Calculated properties

At the transition-state theory on optB88-vdW//r2SCAN+rVV10 (no better than guessing on published processes) level, the initial uptake of Mo(CO)6 after the inhibitor 3-hexyne (100 Pa; a layer with a one-molecule gap in each cell wherever it stays) on bare W(110) versus amorphous Si3N4 with 4.3 NH2 and 4.3 NH per nm² (precursor at 10 Pa) (remark: r2SCAN+rVV10 missed its lab check on sticking probabilities; first steps on ideal surfaces, not a film's selectivity; one patch of a glass that a learned potential made; the slab has a lower form; this approach missed its lab check on selectivity; uptake on W(110) may be too high) shows a log10 of the uptake rate ratio of W(110) to Si3N4 at 150 °C of 10.4, a log10 of the uptake rate ratio of W(110) to Si3N4 at 250 °C of 9.2 and a log10 of the uptake rate ratio of W(110) to Si3N4 at 350 °C of 8.4.